First-principles data

We ran LAK on r2SCAN geometries on an O atom (bonded to 1 In, 1 Ga and 2 Zn; 3.75 Å from the defect) at interstitial H (charge +1; as a hydroxyl; nearest metals Zn at 2.5 Å, In at 2.6 Å, Ga at 3.0 Å, In at 3.0 Å and In at 3.2 Å) in amorphous InGaZnO4 (remark: such values missed their lab check; a learned potential made the glass; includes a lasting rearrangement of the glass) and found that its ¹⁷O quadrupole coupling C_Q (eQV_zz/h) is -2.29 MHz. We ran r2SCAN with semicore states on an O atom (bonded to 2 In and 1 Zn at 1.92 to 2.12 Å) in amorphous phase of In-Ga-Zn-O with 1:1:2 cation stoichiometry (defect-free, quenched sample 2) (remark: such values missed their lab check; a learned potential made the glass) and found that its ¹⁷O quadrupole coupling C_Q (eQV_zz/h) is 4.25 MHz.